Mg3WO6 (P21/c)
functional: HSE
formation energy per atom: -2.53 eV atom⁻¹

TaRuSb (F-43m)
functional: HSE
magnetic moment per atom: 0.00 μB/atom

ZnScGaO4 (P4122)
functional: r2SCAN, Reuss's bound at 300 K
Reuss bulk modulus K_R at 300 K (r2SCAN): 172.1 GPa

Bi4SnTe7 (P-3m1)
functional: HSE06+D3
calculated E_g: 0.59 eV

Cu2SiSe3(13-3) (Cc)
functional: r²SCAN
remark: may be polar
surface formation energy: 0.36 J/m2

Ni2Ga2Ti2O9 (Cc), temperature: 300, mass of: Ga, mass: 50.9
functional: Boltzmann equation in PET-OMat, on a structure that the potential relaxed and DFT didn't, with Ga's mass set to 50.9
coherence fraction κ_C/κ_L at 300 K (MLIP, BTE, one element's mass changed): 15.49 %
four-phonon scattering fraction for heat-carrying phonons at 300 K (BTE, MLIP, one element's mass changed): 5.0 %
phonon MFP at 50% κ_L accumulation at 300 K from the MLIP-based BTE with the atomic mass of one element modified: 24.9 nm
a-axis phonon thermal conductivity κ_ph at T = 300 K (Boltzmann transport, machine-learned force field, one element's mass artificially changed): 5.91 W/(m·K)
lattice thermal conductivity along the b axis at 300 K from the Boltzmann transport equation using a machine-learning potential with the atomic mass of one element changed: 5.50 W/(m·K)
c-axis lattice thermal conductivity κ_l at T = 300 K from Boltzmann transport with a machine-learning force field (MLFF) and a modified mass for one atomic species: 5.27 W/(m·K)

Zr4CN3 (R-3m)
functional: GGA-PBEsol
electrical resistivity at 300 K: 14.1 μΩ-cm

SmMo6S8 (R-3)
functional: r²SCAN
formation energy per atom: -1.08 eV atom⁻¹

Ge3AsP2 (C2/m)
functional: HSE
calculated E_g: 1.06 eV

CaZr2Ir2(101) (I4/mmm)
functional: r²SCAN
work function Φ: 2.83 eV

NdGaSb2 (I-42d)
functional: r²SCAN
remark: 4f moments left out
magnetic moment per atom: 0.00 μB/atom

Ca2Ga (C2/m)
functional: r²SCAN
root mean square Fermi velocity: 3.52 10⁵ m/s
Drude plasma frequency for E ∥ a: 3.13 eV
plasma frequency for light polarized along b: 2.33 eV
c-axis plasma frequency: 2.30 eV
difference between the maximum and minimum plasma frequencies (r2SCAN): 0.92 eV